Formula  Space group  Theory  Result
monoclinic Bi₂Pd₅Se₂  C2/m, #12  r²SCAN  4d orbital population per Pd atom (occupied states) 9.2; normalized first moment of the occupied Pd 4d projected density of states about EF -3.11 eV; 6s orbital population per Bi atom (occupied states) 1.8; normalized first moment of the occupied Bi 6s projected density of states about EF -11.09 eV; 6p orbital population per Bi atom (occupied states) 2.9; normalized first moment of the occupied Bi 6p projected density of states about EF -3.45 eV
CuTi3Sn2(PO4)6  P1  r2SCAN+U  3d orbital population per Cu atom (occupied states) 9.1; barycentre of the filled part of the Cu 3d band referenced to the valence band edge Ev -3.24 eV; 3d orbital population per Ti atom (occupied states) 1.9; barycentre of the filled part of the Ti 3d band referenced to the valence band edge Ev -4.36 eV; 5s orbital population per Sn atom (occupied states) 1.8; barycentre of the filled part of the Sn 5s band referenced to the valence band edge Ev -2.99 eV
orthorhombic O₇Pb₃Ru  Cmmm, #65  r²SCAN  6s orbital population per Pb atom (occupied states) 1.4; normalized first moment of the occupied Pb 6s projected density of states about EF -7.28 eV; 6p orbital population per Pb atom (occupied states) 0.9; normalized first moment of the occupied Pb 6p projected density of states about EF -4.60 eV; 4d orbital population per Ru atom (occupied states) 5.7; normalized first moment of the occupied Ru 4d projected density of states about EF -4.47 eV
orthorhombic La₆Zn₅  Immm, #71  r²SCAN  5d orbital population per La atom (occupied states) 2.6; normalized first moment of the occupied La 5d projected density of states about EF -1.39 eV; 4f orbital population per La atom (occupied states) 0.1; normalized first moment of the occupied La 4f projected density of states about EF -0.89 eV; 3d orbital population per Zn atom (occupied states) 9.9; normalized first moment of the occupied Zn 3d projected density of states about EF -7.13 eV
V4NiGeC2  P-6m2  r²SCAN  4p orbital population per Ge atom (occupied states) 2.8; normalized first moment of the occupied Ge 4p projected density of states about EF -4.26 eV; 2p orbital population per C atom (occupied states) 3.3; normalized first moment of the occupied C 2p projected density of states about EF -4.75 eV
triclinic LaMn₂O₁₂Sr₃Ti₂  P1, #1  r2SCAN+U  3d orbital population per Ti atom (occupied states) 1.9; barycentre of the filled part of the Ti 3d band referenced to the valence band edge Ev -4.18 eV; 2p orbital population per O atom (occupied states) 5.0; barycentre of the filled part of the O 2p band referenced to the valence band edge Ev -3.14 eV
rhombohedral AgCa₄Pt₂  R3̄m, #166  r²SCAN  5d orbital population per Pt atom (occupied states) 9.5; normalized first moment of the occupied Pt 5d projected density of states about EF -3.04 eV; 4d orbital population per Ag atom (occupied states) 9.9; normalized first moment of the occupied Ag 4d projected density of states about EF -5.37 eV
monoclinic AgCuGa₂Po₂Se₂  C2, #5  r2SCAN+rVV10  3d orbital population per Cu atom (occupied states) 9.8; normalized first moment of the occupied Cu 3d projected density of states about EF -2.04 eV; 4d orbital population per Ag atom (occupied states) 9.8; normalized first moment of the occupied Ag 4d projected density of states about EF -4.05 eV; 4s orbital population per Ga atom (occupied states) 1.2; normalized first moment of the occupied Ga 4s projected density of states about EF -7.13 eV
monoclinic Ag₃In₂La₄  C2/m, #12  r²SCAN  5s orbital population per In atom (occupied states) 1.2; normalized first moment of the occupied In 5s projected density of states about EF -5.39 eV; 5p orbital population per In atom (occupied states) 2.3; normalized first moment of the occupied In 5p projected density of states about EF -1.45 eV
KCrSnTe3  P21/m  r2SCAN+rVV10  5p orbital population per Sn atom (occupied states) 2.1; 5s orbital population per Te atom (occupied states) 1.8; barycentre of the filled part of the Te 5s band referenced to the valence band edge Ev -11.18 eV; 5p orbital population per Te atom (occupied states) 4.6; barycentre of the filled part of the Te 5p band referenced to the valence band edge Ev -2.62 eV
Sc2Ag2C  R-3m  r²SCAN  3d orbital population per Sc atom (occupied states) 1.8; 4d orbital population per Ag atom (occupied states) 9.8; normalized first moment of the occupied Ag 4d projected density of states about EF -4.73 eV; 2p orbital population per C atom (occupied states) 3.5; normalized first moment of the occupied C 2p projected density of states about EF -2.48 eV
orthorhombic C₁₀H₈N₆Se₂Zn  Cmce, #64  r2SCAN+rVV10  3d orbital population per Zn atom (occupied states) 9.9; barycentre of the filled part of the Zn 3d band referenced to the valence band edge Ev -5.17 eV; 2p orbital population per C atom (occupied states) 2.3; barycentre of the filled part of the C 2p band referenced to the valence band edge Ev -5.23 eV; 2p orbital population per N atom (occupied states) 3.4; barycentre of the filled part of the N 2p band referenced to the valence band edge Ev -4.27 eV